## TiO₂ [C2/m]
r2SCAN+U results
bulk modulus: 186 GPa
measured: TiO2 (rutile, P42/mnm): bulk modulus = 209 GPa (ultrasonic)

## Ga₃Nb₂Zr₃B [P6₃/mcm]
DFT-r2SCAN results
bulk modulus: 144 GPa

## KNi3In4 [R-3m]
r2SCAN+rVV10 results
bulk modulus: 44 GPa

## Ga4BiAs3 [P-43m]
r2SCAN+rVV10 results
bulk modulus: 64 GPa

## Na2La4Ge2Te3 [P-3m1]
DFT-r2SCAN results
bulk modulus: 45 GPa

## SrScZr2N4 [R-3m]
DFT-r2SCAN results
bulk modulus: 195 GPa

## Cr₈Y₇O₂₄ [Pm]
DFT-r2SCAN results
bulk modulus: 202 GPa

## Cu₃Ba₄O₇ [I4̄3m]
r2SCAN+U results
bulk modulus: 102 GPa

## V₂Sc₂O₇ [Fd3̄m]
DFT-r2SCAN results
bulk modulus: 223 GPa

## Ca3TeO6 [P21/c]
DFT-r2SCAN results
bulk modulus: 126 GPa

## Ti₂ZrO₆ [Cmc2₁]
DFT-r2SCAN results
bulk modulus: 129 GPa

## Hf₄AsN₄Te [Pmma]
DFT-r2SCAN results
bulk modulus: 156 GPa

## W₅TaKS₁₂ [Pm]
r2SCAN+rVV10 results
bulk modulus: 39 GPa

## Al₆BeLi₄SiO₈N₄ [Pmn2₁]
r2SCAN+rVV10 results
bulk modulus: 131 GPa

## B₂Se₃ [Cc]
DFT-r2SCAN results
bulk modulus: 72 GPa

## ZnWB [Cmcm]
DFT-r2SCAN results
bulk modulus: 201 GPa